Calculated properties

We ran HSE06 on r2SCAN geometries on an O atom (bonded to 1 In, 1 Ga and 1 Zn; 3.04 Å from the defect) at an O vacancy (charge +2; the missing O was bonded to 2 In and 1 Ga; nearest metals In at 2.3 Å, In at 2.5 Å, Ga at 3.0 Å, In at 3.2 Å and Ga at 3.4 Å) in InGaZnO4 in the amorphous state (remark: such values missed their lab check; a learned potential made the glass) and found that its ¹⁷O C_Q is 5.24 MHz.